Computed values

| Formula | Space group | Case | Method | Remark | Phonon thermal conductivity at room temperature with defect-induced force-constant changes but no mass difference [W/m-K] |
|---|---|---|---|---|---|
| 3C-carborundum | F-43m | Zn substituting for C (Zn_C), 1 × 10^20 defects per cm^3, each with charge +1 and 3 unpaired electrons, no phonon scattering by free carriers | r²SCAN + T-matrix and Boltzmann transport | this method missed its lab check on dopants that give free carriers; the defect's scattering is probably a little low; leaves out scattering by the defect's spin or reorientation; may not be converged in the phonon mesh | 273 |